DFT results

Calculations on Li2Ag (P6/mmm) (on the lattice of Li2Pt) with DFT (PBEsol) (remark: without LO-TO splitting) yield a maximum zone-center phonon frequency (no LO-TO splitting) of 496 cm-1.